Simulation summary

Calculations on the Ba-Sr-Hg-Bi compound BaSrHgBi2 (P3m1) with PBE+D3 yield a calculated band gap of 0.00 eV.
Calculations on Zn2STe (P3m1) with LDA yield a calculated band gap of 0.23 eV. Measurements on ZnS0.5Te0.5 (alloy) find a band gap of 2.36 eV.